Compound, Case, Functional, Remark, Result
amorphous HfO2 surface bearing 6.7 OH groups per nm², "tris(methylcyclopentadienyl)yttrium adsorbed on a full inhibitor layer of (dimethylamino)trimethylsilane (bound by SiMe3(NMe2) + H* → SiC3H9* + C2H7N; 2.5 per nm²), cell footprint 1.19 nm², gas pressure set to 10 Pa", transition-state theory on rev-vdW-DF2//r2SCAN+rVV10, not checked against measurements; one patch of a glass that a learned potential made; with estimated vibrations, "log10 of the equilibrium fractional coverage by the intact molecule, ignoring reactions (250 °C) -7.9"
bare Ru(0001), "Si(NCO)4 adsorbed on a full inhibitor layer of (dimethylamino)trimethylsilane (bound by SiMe3(NMe2) → SiC5H14N* + ½ H2; 1.9 per nm²), less one molecule per cell,, 1.57 nm² cell", r2SCAN+rVV10, not checked against measurements, molecular adsorption energy (negative if bound) -3.63 eV
"OH/H-terminated Si(100)-(2×1) (one of each per dimer, all OH on the same side of the dimer row)", "reaction O-H* + MoOCl4 → O-MoOCl3* + HCl, 1.18 nm² surface unit cell", r2SCAN+rVV10, other bonds change too, length of the new Mo-O bond in the product 1.89 Å
bare TiN(100), "reaction MoCl5 → MoCl4* + Cl* at a full inhibitor layer of benzaldehyde (bound by benzaldehyde → benzaldehyde*; 2.2 per nm²), less one molecule per cell,, 1.78 nm² cell, gas at 10 Pa", transition-state theory on rev-vdW-DF2//r2SCAN+rVV10, "not checked against measurements; an unconfirmed saddle; its electronic state is in doubt; other bonds change too; the inhibitors move aside, over an unknown barrier; the product can fall back, so it assumes a further step that takes 1 s; with estimated vibrations", "log10 of the net rate per site in s⁻¹, ignoring competing reactions (250 °C) 0.4; log10 of the net rate per site in s⁻¹, ignoring competing reactions (400 °C) 0.4; log10 of the net rate per site in s⁻¹, ignoring competing reactions (550 °C) 0.4"
"methylated amorphous SiO2 (a model of SiOCH), with 2.8 Si-CH3 and 1.4 OH per nm²", "bis(N,N'-diisopropylacetamidinato)cobalt adsorbed on a full inhibitor layer of (dimethylamino)trimethylsilane (bound by SiMe3(NMe2) + H* → SiC3H9* + C2H7N; 0.7 per nm²), 1.45 nm² cell, gas at 10 Pa", transition-state theory on ωB97M-V//r2SCAN+rVV10, not checked against measurements; one patch of a glass that a learned potential made; the slab may have a lower form; with estimated vibrations, "log10 of the equilibrium fractional coverage by the intact molecule, ignoring reactions (250 °C) -7.4"
clean molybdenum (110) surface, "reaction CH3O3S* + H2 → MeSO3H + H* at a full inhibitor layer of methanesulfonic acid (bound by MeSO3H → CH3SO3* + ½ H2; 5.9 per nm²), 1.54 nm² surface unit cell", optB88-vdW//r2SCAN+rVV10, r2SCAN+rVV10 missed its lab check on layers' densities and losses; a higher saddle may lie on the way; an unconfirmed saddle, activation barrier (from the adsorbed state) 1.13 eV; transition-state energy (relative to the separated reactants) 0.93 eV; largest barrier from a minimum on the path itself 1.33 eV
amorphous InGaZnO4 surface bearing 6.9 OH groups per nm², "reaction [C6H5N]H* + Ru(EtCp)2 → [C6H5N]Ru(EtCp)* + EtCpH (Ru(EtCp)2 = bis(ethylcyclopentadienyl)ruthenium) at a full inhibitor layer of aniline (bound by aniline + OH* → C6H6N* + H2O; 4.3 per nm²), less one molecule per cell,, cell footprint 1.16 nm², gas pressure set to 10 Pa", transition-state theory on rev-vdW-DF2//r2SCAN+rVV10, not checked against measurements; a higher saddle may lie on the way; crowded by its periodic images; one patch of a glass that a learned potential made; the slab has a lower form; with estimated vibrations, "log10 of the net rate per site in s⁻¹, ignoring competing reactions (150 °C) -40.6; log10 of the net rate per site in s⁻¹, ignoring competing reactions (250 °C) -33.2; log10 of the net rate per site in s⁻¹, ignoring competing reactions (350 °C) -28.1"
clean tungsten (110) surface, "reaction Si(OH)(OtBu)3 → Si(OH)(OtBu)2* + OtBu* (Si(OH)(OtBu)3 = tris(tert-butoxy)(hydroxy)silane) at a full inhibitor layer of (dimethylamino)trimethylsilane (bound by SiMe3(NMe2) → SiC5H14N* + ½ H2; 2.0 per nm²), cell footprint 1.48 nm², gas pressure set to 10 Pa", transition-state theory on r2SCAN+rVV10, "not checked against measurements; from a constrained structure, not a true saddle; the final products' energy is unknown; the inhibitors move aside, over an unknown barrier; with estimated vibrations", "log10 of the net rate per site in s⁻¹, ignoring competing reactions (150 °C) -71.9; log10 of the net rate per site in s⁻¹, ignoring competing reactions (250 °C) -59.0; log10 of the net rate per site in s⁻¹, ignoring competing reactions (350 °C) -50.2"
non-crystalline Si3N4 with 4.3 surface NH2 and 4.3 surface NH per square nanometer, "Mo(CO)6 adsorbed on a full inhibitor layer of octylphosphonic acid (bound by OctPO3H2 + NH2* → PC8H18O3* + NH3; 4.3 per nm²), cell footprint 1.16 nm², gas pressure set to 10 Pa", transition-state theory on rev-vdW-DF2//r2SCAN+rVV10, not checked against measurements; one patch of a glass that a learned potential made; the slab has a lower form; with estimated vibrations, "log10 of the equilibrium fractional coverage by the intact molecule, ignoring reactions (250 °C) -9.6"
"hydroxylated monoclinic ZrO2(-111), with 4.5 bridging OH per nm², carrying the product of O-H* + MoO2(acac)2 → O-MoO2(acac)* + Hacac", "H2 adsorbed, 1.33 nm² surface unit cell", r2SCAN+rVV10, not checked against measurements, molecular adsorption energy (negative if bound) -0.18 eV
amorphous TiO2 with 4.1 OH/nm² after ruthenocene reacts as O-H* + RuCp2 → O-Ru(C5H5)* + CpH, "reaction Ru(C5H5)* + H2 → RuH(C5H5)* + H* (with that H on an atom that held the fragment), cell footprint 1.46 nm², gas pressure set to 10 Pa", transition-state theory on rev-vdW-DF2//r2SCAN+rVV10, not checked against measurements; a lower path may exist; one patch of a glass that a learned potential made; the path runs on past a lower product, log10 of the reverse rate constant in s⁻¹ (250 °C) 10.1
"wurtzite CoO(0001) with 5.7 bridging OH per nm² (a model of cobalt's native oxide), carrying the product of Ru(dmbd)(CO)3 → Ru(dmbd)(CO)2* + CO", "reaction Ru(dmbd)(CO)2* + H2 → Ru(dmbd)(CO)2(H2) (which leaves the surface), 1.40 nm² cell", optB88-vdW//r2SCAN+rVV10, not checked against measurements; this method nearly closes the oxide's gap, activation barrier (from the adsorbed state) 1.06 eV; transition-state energy (relative to the separated reactants) 0.96 eV
"disordered RuO2 layer on Ru(0001), with 3.8 OH per nm² (a model of ruthenium's native oxide)", "tricarbonyl(trimethylenemethane)ruthenium adsorbed on a full inhibitor layer of pyridine (bound by pyridine → pyridine*; 1.9 per nm²), less one molecule per cell,, 1.57 nm² cell", rev-vdW-DF2//r2SCAN+rVV10, not checked against measurements; its electronic state is in doubt; one patch of a glass that a learned potential made, molecular adsorption energy (negative if bound) -0.85 eV
"OH/H-terminated Si0.5Ge0.5(100) (Si-OH and Ge-H on every dimer, alternating from side to side along the row)", "HfCl4 adsorbed on a full inhibitor layer of (dimethylamino)trimethylsilane (bound by SiMe3(NMe2) + H* → SiC3H9* + C2H7N; 3.3 per nm²), less one molecule per cell,, 1.22 nm² surface unit cell", transition-state theory on rev-vdW-DF2//r2SCAN+rVV10, not checked against measurements; one random arrangement of the alloy; with estimated vibrations, Arrhenius activation energy of molecular desorption (250 °C) 0.88 eV; log10 of the rate constant of molecular desorption in s⁻¹ (150 °C) 7.4; log10 of the rate constant of molecular desorption in s⁻¹ (250 °C) 9.4; log10 of the rate constant of molecular desorption in s⁻¹ (350 °C) 10.8
clean copper (111) surface, "bis(2,4-dimethylpentadienyl)ruthenium adsorbed on a full inhibitor layer of aniline (bound by aniline → C6H6N* + ½ H2; 5.4 per nm²), 1.48 nm² surface unit cell", optB88-vdW//r2SCAN+rVV10, not checked against measurements, molecular adsorption energy (negative if bound) -0.67 eV
amorphous Al2O3 surface bearing 7.2 OH groups per nm², "trimethylindium adsorbed on a full inhibitor layer of (dimethylamino)trimethylsilane (bound by SiMe3(NMe2) + H* → SiC3H9* + C2H7N; 2.7 per nm²), less one molecule per cell,, 1.11 nm² surface unit cell", transition-state theory on rev-vdW-DF2//r2SCAN+rVV10, not checked against measurements; one patch of a glass that a learned potential made; the slab has a lower form; with estimated vibrations, Arrhenius activation energy of molecular desorption (250 °C) 1.05 eV; log10 of the rate constant of molecular desorption in s⁻¹ (150 °C) 7.3; log10 of the rate constant of molecular desorption in s⁻¹ (250 °C) 9.8; log10 of the rate constant of molecular desorption in s⁻¹ (350 °C) 11.4
amorphous WO3 with 4.1 OH/nm² (model of the native oxide on W), "HfCl4 adsorbed on a full inhibitor layer of trimethoxy(propyl)silane (bound by Si(nPr)(OMe)3 + H* → SiC5H13O2* + CH4O; 2.0 per nm²), 1.46 nm² surface unit cell", rev-vdW-DF2//r2SCAN+rVV10, not checked against measurements; one patch of a glass that a learned potential made, molecular adsorption energy (negative if bound) -0.73 eV
(0001)-oriented hexagonal La2O3 with a hydroxyl-terminated surface carrying 10.0 OH sites per nm², "reaction Ru(EtCp)2 → Ru(EtCp)* + EtCp* (Ru(EtCp)2 = bis(ethylcyclopentadienyl)ruthenium), 1.20 nm² surface unit cell", optB88-vdW//r2SCAN+rVV10, "not checked against measurements; the slab has a lower form; the surface has many forms, and lower ones may exist", "reaction energy (from the separated reactants to the adsorbed products, with the surface annealed) 1.00 eV"
"W(110), with half a layer of O in threefold hollows (2×1) versus methylated amorphous SiO2 (a model of SiOCH), with 2.8 Si-CH3 and 1.4 OH per nm²", "initial uptake of bis(ethylcyclopentadienyl)ruthenium with no inhibitor, precursor at 10 Pa", transition-state theory on r2SCAN+rVV10 (no better than guessing on published processes), "this method missed its lab check on sticking probabilities; first steps on ideal surfaces, not a film's selectivity; one patch of a glass that a learned potential made; the limits are for a further step that takes 1 s or no time; the slab may have a lower form; this approach missed its lab check on selectivity; uptake on O-covered W may be too high; uptake on SiOCH may be too high", lower limit of log10 of the uptake rate on O-covered W over that on SiOCH (150 °C) 18.8; upper limit of log10 of the uptake rate on O-covered W over that on SiOCH (150 °C) 22.8
clean platinum (111) surface, "reaction Hf(MeCp)2Me(OMe) → C14H19HfO* + H* (by C-H scission; Hf(MeCp)2Me(OMe) = methoxo(methyl)bis(methylcyclopentadienyl)hafnium), cell footprint 1.07 nm², gas pressure set to 10 Pa", transition-state theory on optB88-vdW//r2SCAN+rVV10, r2SCAN+rVV10 missed its lab check on sticking probabilities; its electronic state is in doubt; with estimated vibrations, log10 of the rate constant of the reaction from the adsorbed state in s⁻¹ (250 °C) 3.6